DFT results

double perovskite Ba2MgUO6 was studied in DFT (r2SCAN), where its heat of formation equals -3.3 eV/atom. As measured, it has a formation enthalpy of -3245.9 kJ/mol (perovskite type, 298.15 K, solution calorimetry).
Within DFT (r2SCAN), PtSnS [R3] is found to have a heat of formation of -0.6 eV/atom.
Within DFT (r2SCAN), LuScAl2O6 [Ibca] is found to have a heat of formation of -3.6 eV/atom.
Within DFT (r2SCAN), Pt5BeSi2 [P4/nmm] is found to have a heat of formation of -0.7 eV/atom.